compound & case & theory & remark & shortest O–Ru interatomic distance [Å] & mean QTAIM charge of the O solute atoms [e] & average Voronoi volume of the O solute atoms [Å^3] \\
\hline
oxygen at the asymmetric (8 $\bar{9}$ 1 5)/(4 $\bar{3}$ $\bar{1}$ $\bar{1}$5) grain boundary with 86° misorientation in hexagonal close-packed ruthenium & lowest arrangement found, 1.93 solute atoms per nm² & r2SCAN & the solute changed the boundary's structure & 2.00 & -0.98 & 12.0 \\